DFT results

polar orthorhombic (Pca21) Hf0.5Zr0.5O2 with Al on 6.25% of the cation sites, Ti on 3.12% of the cation sites and compensating vacancies on 1.56% of the O sites, stress-free, one quasi-random Zr15Hf14Al2TiO63 cell, single domain, axis 1 the long one and 3 along the polarization as counted from fluorite by r2SCAN meta-GGA (remark: not checked against measurements) → piezoelectric constant d33,f of a clamped film (along c) -4.11 pm/V
wurtzite ZnS doped with 50% Cd on the cation sites, zero stress, single Zn24Cd24S48 SQS, monodomain state by GGA-PBEsol (remark: not checked against measurements) → piezoelectric constant d33,f of a clamped film (along c) 2.72 pm/V
Hf0.5Zr0.5O2 (Pca2₁) doped with Ti at 12.5% of the cation sublattice, (111)-oriented film, ε = +2% (biaxial), one Hf14Zr14Ti4O64 special quasirandom structure, monodomain, x1 along the long cell axis, x3 along P referenced to fluorite by r2SCAN+rVV10 (remark: not checked against measurements) → piezoelectric constant d33,f of a clamped film (along its normal) -4.52 pm/V
wurtzite ZnS doped with 33.3% Ca on the cation sites, zero stress, single Zn32Ca16S48 SQS, monodomain state by GGA-PBEsol (remark: not checked against measurements) → piezoelectric constant d33,f of a clamped film (along c) 20.45 pm/V
polar o-HfO2 with 6.25% of the cations replaced by Mg and 3.12% of the O sites left vacant as compensation, (111)-oriented film, ε = -2% (biaxial), one Hf30Mg2O62 special quasirandom structure, monodomain, x1 along the long cell axis, x3 along P referenced to fluorite by DFT-LDA (remark: not checked against measurements) → piezoelectric constant d33,f of a clamped film (along its normal) -2.38 pm/V
polar orthorhombic (Pca21) HfO2 with Lu on 6.25% of the cation sites and compensating vacancies on 1.56% of the O sites, (111) film at 0% biaxial strain, one quasi-random Hf30Lu2O63 cell, single domain, axis 1 the long one and 3 along the polarization as counted from fluorite by r2SCAN meta-GGA (remark: not checked against measurements) → piezoelectric constant d33,f of a clamped film (along its normal) -1.69 pm/V
polar o-ZrO2 with 12.5% of the cations replaced by Ga and 3.12% of the O sites left vacant as compensation, (111)-oriented film, ε = 0% (biaxial), one Zr28Ga4O62 special quasirandom structure, monodomain, x1 along the long cell axis, x3 along P referenced to fluorite by DFT-LDA (remark: not checked against measurements; the polar phase is strongly distorted) → piezoelectric constant d33,f of a clamped film (along its normal) -3.02 pm/V
Sc- and V-codoped o-Hf0.5Zr0.5O2 (Pca2₁), Sc at 9.38% and V at 9.38% of the cation sublattice, 0 GPa, Hf13Zr13Sc3V3O64 quasirandom supercell, single configuration, single domain, 1-axis on the long axis, 3-axis on the polarization vector as defined from cubic fluorite by GGA-PBEsol (remark: not checked against measurements; functionals disagree widely) → piezoelectric constant d33,f of a clamped film (along c) -3.96 pm/V